breathing pyrochlore CuInCr4Se8 by HSE06 => theoretical minimum direct energy gap 0.72 eV
MnCu4In (P6_3mc, No. 186) by r2SCAN => logarithmic volume derivative of the magnetic moment 0.24, bulk modulus under hydrostatic loading 127 GPa
InSnVF6 (P1, No. 1) by r2SCAN+U+rVV10 => G 12.1 GPa, E-modulus 31.5 GPa, transverse contraction ratio 0.30, density ρ 4.69 g/cc, bulk modulus under hydrostatic loading 22.2 GPa, universal elastic anisotropy (AU) 2.2
Sr2NiRuO6 (P4/mnc, No. 128) by r2SCAN+U => ρ × λ (worst axis) 37.9 ×10⁻¹⁶ Ω m², charge-current spin polarization Pj 100 %
GaSnON (Pca2_1, No. 29) by r2SCAN+rVV10 => mean Bader charge on gallium atoms 1.71 e, mean Bader charge on tin atoms 1.28 e, mean Bader charge on oxygen atoms -1.35 e, mean Bader charge on nitrogen atoms -1.65 e
Cs2Li2CeO4 (C2/m, No. 12) by HSE06 => theoretical minimum direct energy gap 4.14 eV, theoretical band gap including spin-orbit coupling 4.03 eV
AgAlSeS (Cc, No. 9) by r2SCAN => dE_g/dP 52.0 meV/GPa, theoretical ∂Eg/∂(ln V) -3.26 eV, theoretical aV (lowest direct gap) -3.26 eV, bulk modulus under hydrostatic loading 62.7 GPa
LaY2Zr (R3m, No. 160) by r2SCAN => Im ε_inter at ħω = 0.5 eV 91, Im ε_inter at ħω = 0.75 eV 52, Im ε_inter at ħω = 1 eV 37, Im ε_inter at ħω = 1.25 eV 31, Im ε_inter at ħω = 1.5 eV 26, Im ε_inter at ħω = 2 eV 22
CaPtIn3 (I4mm, No. 107) by r2SCAN => formation enthalpy -0.60 eV per atom
K5AlW6O22 (C2, No. 5) by r2SCAN => formation enthalpy -2.44 eV per atom
C8H18N4O5 (C2, No. 5) by r2SCAN+rVV10 => theoretical minimum direct energy gap 4.18 eV
HfTi2Mn9 (C2/m) by r2SCAN => density of states at the Fermi energy including spin-orbit interaction 0.58 per eV per atom, atomisation energy per atom including spin-orbit effects 3.73 eV per atom